Formula	Space group	Case	Method	Remark	Result
initially bare monoclinic HfO2 (-111) surface at a HCl coverage of 10.7 nm⁻²	-	1.31 nm² cell	r2SCAN+rVV10	a rebuilt layer, which a real surface needn't reach	mean Bader charge before the modification (surface O bonded to 1 H of the added atoms) -1.35 e; mean Bader charge after the modification (surface O bonded to 1 H of the added atoms) -1.32 e; mean length of the intact back bonds to Hf before the modification (surface O bonded to 1 H of the added atoms) 2.130 Å; mean length of the intact back bonds to Hf after the modification (surface O bonded to 1 H of the added atoms) 2.155 Å
Ta3N5	Cmcm, No. 63	substitutional S impurity at the N site, on the 8f site with 3 Ta neighbours at a mean 2.01 Å	DD-RSH-CAM	a further charge may be stable; this method missed its lab check	highest stable charge 1 e; lowest stable charge 0.00 e
the aqueous cleavage of the Si-F bond of Si(OH)3-F by HO2⁻ (keeping its O-O bond)	-	3 further explicit waters, etchant at 1 mol/L, associative path	PBE0-D3(BJ)/SMD//B3LYP-D4	this method missed its lab check	Gibbs energy barrier at 25 °C (largest rise from the reactants or any minimum reached first) 39.3 kJ/mol; log10 of the Eyring rate per bond in s⁻¹ (25 °C, 1 mol/L of etchant) 5.9
MeCpH adsorbed on Ru(0001)	-	MeCpH: 1-methylcyclopentadiene	detailed balance with unit sticking on RPBE//rev-vdW-DF2	the same calculation in rev-vdW-DF2 missed its lab check on binding energies	log10 of the desorption rate constant in s⁻¹ (200 °C) 11.5; log10 of the desorption rate constant in s⁻¹ (300 °C) 12.7; log10 of the desorption rate constant in s⁻¹ (400 °C) 13.5
freestanding Hf0.5Zr0.5O2 membrane with (110) faces and 8 cation layers, derived from the monoclinic P21/c polymorph	-	Hf and Zr in alternate planes, with 3 H2O taken up on each face per 38 Å² cell	r2SCAN+rVV10	not checked against measurements; sensitive to the arrangement of H	mean bond length of O bound to 3 cations (at the face with the lower vacuum level) 2.09 Å; mean Bader charge of O bound to 3 cations (at the face with the lower vacuum level) -1.30 e; mean bond length of OH bound to 1 cation (at the face with the lower vacuum level) 2.11 Å; mean Bader charge of OH bound to 1 cation (at the face with the lower vacuum level) -0.70 e; mean bond length of OH bound to 2 cations (at the face with the lower vacuum level) 2.17 Å; mean Bader charge of OH bound to 2 cations (at the face with the lower vacuum level) -0.69 e
a-InZnO (In:Zn = 5:1)	-	O atom (bonded to 3 In and 1 Zn; 2.97 Å from the defect) at an O vacancy (charge 0; the missing O was bonded to 4 In; nearest metals In at 2.0 Å, In at 2.1 Å, In at 2.3 Å, In at 2.4 Å and In at 3.5 Å)	DFT (r2SCAN)	such values missed their lab check; a learned potential made the glass; it may ionize in a larger cell	quadrupole coupling C_Q of ¹⁷O -2.64 MHz; field-gradient asymmetry η 0.84
wurtzite-type AlN with calcium substituted on 16.7% and zirconium on 16.7% of the cation sites	-	(0001) film at +1% biaxial strain, one quasi-random Al32Ca8Zr8N48 cell	r2SCAN+rVV10	-	density 3.641 g/cm³; effective polar phonon frequency (perpendicular to c) 546 cm-1; effective polar phonon frequency (along c) 451 cm-1
an interstitial O2 molecule in amorphous Ga-Zn oxide (Ga:Zn = 2:1)	-	at a site beside a void where it rests at charge 0 as a triplet O2 molecule, with O bonded to no metal, and O bonded to no metal	HISS	a learned potential made the glass; not checked against measurements, and a related check on crystals missed; one site in one model	effective correlation energy U 0.45 eV
surface reaction Al(CH3)F2_ads → AlF2_ads + CH3_ads over Mo(110)	-	-	optB88-vdW//rev-vdW-DF2	the same calculation in rev-vdW-DF2 missed its lab check; no saddle, as the path falls straight to the products	energy of the proposed path's top above the adsorbed reactant 0.16 eV; energy of the proposed path's top relative to the gas-phase reactant -1.69 eV
non-crystalline In–Ga–Zn oxide with [In]:[Ga]:[Zn] = 4:1:1	-	O vacancy (charge +1; the missing O was bonded to 2 In and 1 Ga; nearest metals In at 1.9 Å, In at 2.0 Å, Ga at 2.8 Å, In at 3.2 Å and In at 4.0 Å)	DFT (r2SCAN)	not checked against measurements; a learned potential made the glass; it may ionize in a larger cell; this form is never the stable one in HSE06	standard deviation of the whole ESR pattern from In, Ga and H hyperfine splittings 282.6 mT; standard deviation of the whole ESR pattern from In, Ga and H hyperfine splittings (without the nucleus that adds most) 154.9 mT; participation ratio of the spin (as a share of a cell of about 170 atoms) 0.070
V_O in a-In-Ga-Zn-O (In:Ga:Zn = 1:3:2)	-	mean over samples, Fermi level at the conduction band minimum, against ½O2	HSE06 (relaxed in HSE06)	a learned potential made the glass; not checked against measurements	lowest formation energy plus long-range migration barrier (charge +2) 4.48 eV
a-Al2O3 with an OH site density of 7.2 sites/nm²	-	reaction [C2H3O2]* + AlMe3 → Me* + [C2H3O2]AlMe2* (AlMe3 = trimethylaluminium) at a full inhibitor layer of acetic acid (bound by AcOH + OH* → C2H3O2* + H2O; 5.4 per nm²), 1.11 nm² cell	rev-vdW-DF2//r2SCAN+rVV10	not checked against measurements; one patch of a glass that a learned potential made; the reference layer relaxed to a lower form; the slab has a lower form	reaction energy (from the separated reactants to the adsorbed products) 0.52 eV